{"formula": "double perovskite Lu2MnNiO6", "xc": "r²SCAN", "maximum site-projected spin moment [μB]": 2.970}
{"formula": "SrMgHfTiO6", "sg": "F-43m, cubic", "case": "under 4 GPa", "xc": "PBE", "calculated band gap E_g [eV]": 1.54}
{"formula": "InGaAlSb3", "sg": "Cc, monoclinic", "xc": "PBEsol", "orientationally averaged effective hole mass (harmonic average) [m_0]": 0.060, "total energy with respect to the Cm configuration with 71% unlike-atom pairs [meV per atom]": -1.463}
{"formula": "Nb3TaO8", "sg": "C222, orthorhombic", "case": "strained +2.25% in shear between [100] and [001]", "xc": "PBEsol", "electronic DOS in a window of about ±0.4 eV centered on the Fermi energy [states/eV per atom]": 0.201, "strain energy [meV per atom]": 3.515, "σ_shear [GPa]": 5.216}
{"formula": "Hf2Si4C3Ge3", "sg": "P3m1, trigonal", "xc": "rev-vdW-DF2", "electronic DOS in a window of about ±0.4 eV centered on the Fermi energy [states/eV per atom]": 0.290}
{"formula": "Ta4CN", "sg": "P31m, trigonal", "case": "+1% (0001) biaxial strain", "xc": "PBEsol", "electronic DOS in a window of about ±0.4 eV centered on the Fermi energy [states/eV per atom]": 0.337, "strain energy [meV per atom]": 4.103, "average of the two in-plane principal stresses (tension taken as positive) [GPa]": 5.149}
{"formula": "VNb5N6", "sg": "P-6m2, hexagonal", "xc": "PBE", "average volume per atom [Å^3/atom]": 10.4}
{"formula": "Li4AgInSi2", "sg": "R-3m, rhombohedral", "xc": "PBEsol", "average volume per atom [Å^3/atom]": 14.9}
{"formula": "HfSiGeO6", "sg": "P2, monoclinic", "xc": "LDA", "average volume per atom [Å^3/atom]": 17.7}
{"formula": "Hf4Ta3", "sg": "Imm2, orthorhombic", "case": "under 3 GPa", "xc": "LDA", "electronic DOS in a window of about ±0.2 eV centered on the Fermi energy [states/eV per atom]": 1.260}
{"formula": "BiSb3Te6", "case": "sheet", "xc": "PW91", "CBM depth below vacuum [eV]": 4.30}
{"formula": "Hg", "sg": "P6/mmm, hexagonal", "xc": "r²SCAN+D3(BJ)", "Fermi-surface average of v_F [10⁵ m/s]": 10.34}